Computed values

Ge-doped, O-deficient polar orthorhombic Pca2_1 Hf₀.₅Zr₀.₅O₂ with Ge on 3.12% of cation sites and uncompensated vacancies on 1.56% of O sites, zero stress, single Zr₁₆Hf₁₅GeO₆₃ SQS, single domain, axis 1 ∥ long axis, axis 3 ∥ P (fluorite reference) by DFT (PBEsol) (remark: not checked against measurements) -> d33 -2.7 pm/V, d31 -2.4 pm/V, d32 -2.7 pm/V, d15 -5.1 pm/V, d24 8.6 pm/V, effective piezoelectric coefficient d33,f of a clamped film along c -4.31 pm/V
polar orthorhombic (Pca21) ZrO₂ with Ga on 3.12% of the cation sites and F on 1.56% of the anion sites, zero stress, single Zr₃₁GaO₆₃F SQS, single domain, axis 1 ∥ long axis, axis 3 ∥ P (fluorite reference) by DFT (r2SCAN) (remark: not checked against measurements) -> d33 -1.8 pm/V, d31 -4.9 pm/V, d32 -2.9 pm/V, d15 -5.0 pm/V, d24 9.5 pm/V, effective piezoelectric coefficient d33,f of a clamped film along c -4.00 pm/V
ZnO in the wurtzite structure with 4.17% of its O atoms removed without charge compensation, no external stress, supercell composition Zn₄₈O₄₆, one polar domain by r2SCAN+rVV10 (remark: not checked against measurements; may be wrong, to judge by measurements) -> d33 11.9 pm/V, d31 -5.6 pm/V, d15 -11.9 pm/V, effective piezoelectric coefficient d33,f of a clamped film along c 6.20 pm/V
wurtzite-structure AlN containing 25 at.% strontium and 25 at.% zirconium relative to total cations, fully relaxed, single Al₂₄Sr₁₂Zr₁₂N₄₈ SQS, single domain by DFT (r2SCAN) (remark: the same calculation in r2SCAN+rVV10 missed its lab check) -> d33 25.7 pm/V, d31 -9.1 pm/V, d15 -5.2 pm/V, effective piezoelectric coefficient d33,f of a clamped film along c 13.41 pm/V
Al/Ta co-substituted Pca2₁ Hf₀.₅Zr₀.₅O₂ (Al on 3.12% of cation sites, Ta on 3.12% of cation sites), zero stress, single Hf₁₅Zr₁₅AlTaO₆₄ SQS, single domain, axis 1 ∥ long axis, axis 3 ∥ P (fluorite reference) by DFT (PBEsol) (remark: not checked against measurements) -> d33 -2.2 pm/V, d31 -3.8 pm/V, d32 -2.3 pm/V, d15 -3.8 pm/V, d24 9.1 pm/V, effective piezoelectric coefficient d33,f of a clamped film along c -4.05 pm/V
polar orthorhombic (Pca21) ZrO2 with Al on 12.5% of the cation sites and Ta on 12.5% of the cation sites, stress-free, one quasi-random Zr24Al4Ta4O64 cell, single domain, axis 1 the long one and 3 along the polarization as counted from fluorite by DFT (PBEsol) (remark: not checked against measurements; uncertain, as one strain is very soft) -> d33 -3.6 pm/V, d31 -11.5 pm/V, d32 -2.0 pm/V, d15 -10.1 pm/V, d24 8.5 pm/V
B-doped polar orthorhombic HfO₂ (Pca2₁) with B on 12.5% of cation sites and charge-compensating vacancies on 3.12% of O sites, zero stress, single Hf₂₈B₄O₆₂ SQS, single domain, axis 1 ∥ long axis, axis 3 ∥ P (fluorite reference) by DFT (r2SCAN) (remark: not checked against measurements) -> d33 -1.2 pm/V, d31 -4.5 pm/V, d32 -0.8 pm/V, d15 -5.0 pm/V, d24 3.4 pm/V, effective piezoelectric coefficient d33,f of a clamped film along c -2.61 pm/V
Pb-doped polar orthorhombic HfO₂ (Pca2₁) with Pb on 9.38% of cation sites and charge-compensating vacancies on 4.69% of O sites, zero stress, single Hf₂₉Pb₃O₆₁ SQS, single domain, axis 1 ∥ long axis, axis 3 ∥ P (fluorite reference) by DFT (LDA) (remark: not checked against measurements) -> d33 -2.7 pm/V, d31 -2.1 pm/V, d32 -4.7 pm/V, d15 -2.5 pm/V, d24 7.4 pm/V, effective piezoelectric coefficient d33,f of a clamped film along c -4.76 pm/V